Computed values

We ran DFT-r2SCAN on PdAs4 (P21/c) and found that its B0 is 80 GPa.